| crystal | symmetry | system | method | remark | result |
|---|---|---|---|---|---|
| MgCd7O8 | P3m1 | Cu_Cd (site 1 of 3), 14.3% Cu-doped | r2SCAN | - | unit cell dimension a 7.113 Å; lattice parameter c 5.474 Å; average nearest-neighbor distance at the 4-coordinate dopant site 1.967 Å; atomic volume change ΔΩ/Ω0 -4.101 % |
| Fe5RhPt2 | I4/mmm | Ni_Rh, 1 out of 4 | BEEF-vdW | doubtful: it includes the strain energy of another functional's geometry | substitution energy E_sub -0.17 eV |
| 2H-NbSe2 | - | Ge_Se, 1 out of 16 | LDA | doubtful: the cells may differ in a second way, such as a distortion that only some of them made, so their differences needn't come from the stated change | density of states within about 0.4 eV of the Fermi energy 0.628 states/eV per atom |
| Sr2Pd4P3 | I-4m2 | (100) slab, t_film = 4.2 Å | HISS | doubtful: it includes the strain energy of another functional's geometry | E_surf 1.15 J/m2 |
| Ru3CuAl2 | P-3m1 | (10-10) surface, 7.3 Å film | r2SCAN | - | density of states within about 0.2 eV of the Fermi energy 0.678 states/eV per atom |
| Mg8Rh3Au | C2/m | - | PET-MAD-S 1.6 (machine-learned potential) | - | heat of formation -0.43 eV per atom |
| Ti2CoZn | P4/mmm | (110) slab, t_film = 8.5 Å | r2SCAN | - | mean NN distance 2.527 Å; film thickness (nucleus to nucleus) 6.533 Å; minimum distance between any two atoms 2.400 Å |
| Sr2TiOsO6 | Fm-3m | V_Sr⁰, cell size N_atoms = 40 | r2SCAN | - | mean radial displacement of the defect's first coordination shell (positive outward) 0.049 Å; maximum displacement of a host atom from its unrelaxed position 0.070 Å |
| Nb3WSeTe7 | Cm | - | rMS-RPBEl | - | density of states within about 0.4 eV of the Fermi energy 0.628 states/eV per atom |
| PdPt3Ni4Ge2Ti2 | I4mm | - | MACE-MPA-0 (machine-learned potential) | - | mean atomic volume 14.3 Å³/atom |
| Cu2Sb-type MnAlGe | P4/nmm | As_Ge, 1 out of 8 | PBEsol | - | density of states within about 0.4 eV of the Fermi energy 0.605 states/eV per atom; spin polarization near the Fermi level -43.22 %; largest local magnetic moment (spin contribution) 1.642 μ_B |
| α-CaF2 | - | Er_Ca, 1 out of 8 | PBEsol | - | unit cell dimension a 5.440 Å; average nearest-neighbor distance at the 8-coordinate dopant site 2.376 Å; atomic volume change ΔΩ/Ω0 1.059 % |
| FeAs4 | C2/m | (001) slab, t_film = 4.6 Å | rev-vdW-DF2 | - | density of states within about 0.2 eV of the Fermi energy 0.571 states/eV per atom; spin polarization near the Fermi level -42.53 %; largest local magnetic moment (spin contribution) 0.878 μ_B |
| GaVO4 | Pnc2 | Si_Ga, 25% Si-doped | HSE06 | - | theoretical gap between the highest occupied and lowest unoccupied levels 2.480 eV; total spin moment per cell 1 μ_B; largest local magnetic moment (spin contribution) 0.824 μ_B |
| CdAs2 | Pna21 | V_Cd⁰, cell size N_atoms = 24 | r2SCAN | - | mean radial displacement of the defect's first coordination shell (positive outward) -0.193 Å; maximum displacement of a host atom from its unrelaxed position 0.277 Å |
| TiW3 | Fm-3m | V_Ti⁰, 32-atom supercell, W-rich conditions | SCAN+rVV10 | doubtful: it includes the strain energy of another functional's geometry | E_form 3.69 eV |